When an In atom (bonded to 5 O; 3.07 Å from the defect) at an O vacancy holding two H (charge +2; as one H on metal and a hydroxyl; the missing O was bonded to 1 In, 1 Ga and 2 Zn; nearest metals Ga at 1.8 Å, Zn at 2.1 Å, In at 2.3 Å, Zn at 2.5 Å and Zn at 3.3 Å) in InGaZnO4 quenched into the amorphous state at 270 K ps⁻¹ is calculated with DFT (r2SCAN) (remark: such values missed their lab check, which had only other elements; a learned potential made the glass), the ¹¹⁵In quadrupole coupling C_Q (eQV_zz/h) is -135 MHz and the EFG asymmetry parameter η is 0.49.